Calculated properties

Crystal & Symmetry & Functional & Remark & Result \\
\hline
Ti2AlN & R-3m & HSEsol & - & density of states within about 0.2 eV of the Fermi level 0.317 states/eV per atom; mean Fermi velocity 4.194 10⁵ m/s \\
CaH$_{4}$S$_{2}$Br$_{2}$ & C2/m & B3LYP & doubtful: the step to a band edge, which was taken from another method's bands, may not hold here & calculated band gap 5.5 eV \\